DFT results

At the HSE06 hybrid DFT level, LaLiO6Ti2 in R32 shows a formation enthalpy of -3.15 eV per atom. At the r2SCAN meta-GGA level, FeLiPt2 in I4/mmm shows a formation enthalpy of -0.50 eV per atom. At the r2SCAN meta-GGA level, Al5Co4Lu3 in Pm shows a formation enthalpy of -0.36 eV per atom. According to r2SCAN+U, FeO4Ti2 in C2/c has a formation enthalpy of -2.68 eV per atom.